{"compound": "CH₃CH(CH₃)OH on F/Mo(110) at an F precoverage of 10.7 atoms/nm²", "system": "lateral cell area: 1.12 nm²", "method": "optB88-vdW//rev-vdW-DF2", "remark": "the same calculation in rev-vdW-DF2 missed its lab check on clean surfaces; the layer has a lower arrangement that the search missed", "adsorption energy (negative if bound) [eV]": -1.61, "change in adsorption energy from the clean surface (positive if weaker) [eV]": -0.53}